Calculated properties

According to HSE06-D3(BJ)//r2SCAN+rVV10, the etch step (*O)2SiCl2 + HCl(g) + H2O(g) → (*O)SiCl3 + *OH + H2O(g) (HCl breaking the Si-O back bond, with H2O as the proton's relay; once the site has reacted with 1 HCl) on α-cristobalite SiO2(101) with 4.9 Cl per nm² (1.63 nm² cell) (remark: r2SCAN+rVV10 missed its lab check on barriers) has a ΔE‡ relative to the adsorbed reactants of 1.62 eV, an ETS (relative to separated reactants) of 1.02 eV, a reverse barrier height measured from the adsorbed product state of 0.74 eV and an overall reaction barrier, taken as the greatest climb from any state to a later one on the energy profile including desorption of 1.62 eV.
At the HSE06-D3(BJ)//r2SCAN+rVV10 level, the reaction P(SiH3)3(g) → P(SiH3)2* + SiH3* (dissociative adsorption; the two halves go to facing atoms of two dimer rows) at whichever two nearby dimer atoms give the lowest path (bare Ge and bare Ge) on bare Ge(001)-2×1 surface (2.56 nm² cell) (remark: r2SCAN+rVV10 missed its lab check on barriers) shows a forward reaction barrier from the adsorbed state of 0.27 eV, a TS energy vs. separated reactants of -1.52 eV and an activation energy for the back reaction of 0.31 eV.